DFT results

## bcc Mo(110) / W-terminated W5Si3-type W5Si3(110) junction, sequence from the lowest layer up, 18:4 near-coincidence of surface cells, strains within 2.3%, 7° rotation between one crystal's close-packed rows and the next's
RPBE results
remark: the same calculation in r2SCAN missed its lab check; an idealized interface
W_ad of the Mo/W₅Si₃ interface with Mo below: 4.08 J/m²